SevenNet-0 (machine-learned potential) predicts that the K$_2$MgCl$_4$(100) surface (space group #139) (thickness t = 7.4 Å) has a surface formation energy of 0.20 J m⁻².
PBEsol predicts that the (10-10) surface of Ta2N (space group P-31m) (13.7 Å film) has a surface formation energy of 3.18 J m⁻².
r2SCAN gives the InAl$_2$Sb$_3$(010) surface (space group #44) (thickness t = 13.5 Å) a surface formation energy of 0.64 J m⁻².
r²SCAN+D3(BJ) predicts that the (010) surface of InSb (space group Pmmn) (6.1 Å film) (remark: doubtful: it includes the strain energy of another functional's geometry) has a surface formation energy of 0.48 J m⁻².
PET-OMat-S (machine-learned potential) gives the MnS(110) surface (space group #225) (thickness t = 8.5 Å) a surface formation energy of 0.76 J m⁻².
CHGNet 0.3.0 (machine-learned potential) gives the L12 ScPt$_3$(111) surface (space group #221) (thickness t = 6.9 Å) a surface formation energy of 0.96 J m⁻².
revPBE+D3(BJ) gives the MgZnSe$_2$(10-10) surface (space group #166) (thickness t = 4.4 Å) (remark: doubtful: it includes the strain energy of another functional's geometry) a surface formation energy of 0.81 J m⁻².
SevenNet-l3i5 (machine-learned potential) gives the ilmenite NaNbO$_3$(10-11) surface (thickness t = 13.4 Å) a surface formation energy of 0.62 J m⁻².
non-SCC DFTB (tight binding) predicts that the B1 SiC(001) surface (thickness t = 8.1 Å) has a surface formation energy of 0.88 J m⁻². Measurements on SiC (phase not stated) find a mean surface energy of 2.8 J/m² (ceramic).
r2SCAN gives the ZrGeTe$_4$(110) surface (space group #36) (thickness t = 11.5 Å) (remark: doubtful: it includes the strain energy of another functional's geometry) a surface formation energy of 0.59 J m⁻².
PBEsol gives the TiSi(110) surface (space group #225) (thickness t = 7.2 Å) (remark: doubtful: it includes the strain energy of another functional's geometry) a surface formation energy of 2.16 J m⁻².
MACE-MPA-0 (machine-learned potential) gives the CdZnSe$_2$(11-20) surface (space group #156) (thickness t = 6.3 Å) a surface formation energy of 0.25 J m⁻².